{"compound": "an isolated pair of neutral Li and Sr atoms", "system": "lowest electronic state found, relative to the separate atoms", "method": "scalar-relativistic Hartree-Fock", "remark": "not checked against measurements", "two-body interaction energy at 0.1 Å separation [eV]": 7943.7, "two-body interaction energy at 0.125 Å separation [eV]": 5507.3, "two-body interaction energy at 0.15 Å separation [eV]": 3987.8, "two-body interaction energy at 0.2 Å separation [eV]": 2301.7, "two-body interaction energy at 0.25 Å separation [eV]": 1474.6, "two-body interaction energy at 0.3 Å separation [eV]": 1021.1}
{"compound": "Ru", "space_group": "P6₃/mmc, #194", "system": "stretched along [101̄0], otherwise unconstrained", "method": "r2SCAN meta-GGA", "true tensile stress at 1% strain [GPa]": 4.94, "true tensile stress at 2.5% strain [GPa]": 11.8, "true tensile stress at 5% strain [GPa]": 21.8, "true tensile stress at 7.5% strain [GPa]": 29.5, "true tensile stress at 10% strain [GPa]": 35.2, "true tensile stress at 12.5% strain [GPa]": 39.0}
{"compound": "a-In–Ga–Zn–O with cation ratio In:Ga:Zn = 2:1:2", "system": "O atom (bonded to 1 In and 3 Zn; 3.17 Å from the defect) at an O vacancy holding one H (charge -1; as H on metal; the missing O was bonded to 2 In and 2 Zn; nearest metals Zn at 2.0 Å, In at 2.1 Å, In at 2.3 Å, Zn at 2.4 Å and Ga at 2.7 Å)", "method": "HSE06 on r²SCAN geometries", "remark": "such values missed their lab check; a learned potential made the glass; it may ionize in a larger cell; metals trap two of the electrons, and in HSE06 such forms are almost never as stable as charge +1", "nuclear quadrupole coupling constant C_Q of ¹⁷O [MHz]": 1.47}
{"compound": "reaction BOCl₂(g) → BCl₂(g) + O(g)", "method": "CCSD(T)//ωB97X-D3(BJ)", "remark": "not checked against measurements", "dissociation energy at 0 K [eV]": 5.74}
{"compound": "a-In–Ga–Zn–O with cation ratio In:Ga:Zn = 3:1:2", "system": "O atom (bonded to 1 In and 3 Zn; 3.78 Å from the defect) at interstitial H (charge -1; as H on metal; nearest metals Ga at 1.6 Å, In at 2.2 Å, Zn at 3.2 Å, Zn at 3.3 Å and Zn at 3.3 Å)", "method": "HSE06 on r²SCAN geometries", "remark": "such values missed their lab check; a learned potential made the glass; usually not the lowest form at this charge; the sign means little, as η is near 1", "nuclear quadrupole coupling constant C_Q of ¹⁷O [MHz]": -3.05}
{"compound": "the reaction Ta((CH3)3CN)(N(CH3)2)3* → Ta((CH3)3CN)(CH3NCH2)(N(CH3)2)2* + H* on Al-terminated Al3Ta(110)", "method": "RPBE//rev-vdW-DF2", "remark": "the barrier may be too low, as DFT didn't follow the whole path; the reactant is unbound in this method, so this means little", "activation energy (E_a) relative to the adsorbed reactant state [eV]": 1.30}
{"compound": "amorphous InGaZnO₄ surface with an OH density of 6.9 nm⁻²", "system": "reaction C4H9S* + H* → BuSH at a full inhibitor layer of butanethiol (bound by BuSH + OH* → C4H9S* + H2O; 5.2 per nm²), slab cell with a surface area of 1.16 nm²", "method": "transition-state theory on r²SCAN+rVV10", "remark": "this method missed its lab check on layers' densities and losses; one patch of a glass that a learned potential made; the slab has a lower form", "activation energy of the forward reaction from the local Arrhenius slope at 250 °C [eV]": 1.12, "log₁₀(A_f/s⁻¹) at 250 °C": 12.9, "base-10 logarithm of the forward rate constant in s⁻¹ at 250 °C": 2.1, "log10 of the back-reaction rate constant in s⁻¹ at 250 °C": 12.0, "E_A (Arrhenius) for volatile product desorption at 250 °C [eV]": 0.84, "base-10 logarithm of the Arrhenius A factor for release of the gaseous product from the surface, in s⁻¹, at 250 °C": 17.9}
{"compound": "polar orthorhombic Pca2₁ Hf₀.₅Zr₀.₅O₂ with Al on an Hf site paired with a vacant O site at the 180° domain wall on (100)", "system": "with the tetragonal pattern reversed and the polar layers in register, cations ordered in planes that alternate along c, charge +1, defect at (0, 0, 0) and (0.25, -0.25, 0.25) of the non-polar parent's cell, 3-fold O site, one defect per 51 Å² of wall, wall moving with oxygen crossing the cation plane", "method": "r²SCAN+rVV10", "remark": "not checked against measurements", "activation energy for motion of an equal area of pristine domain wall [eV]": 0.112}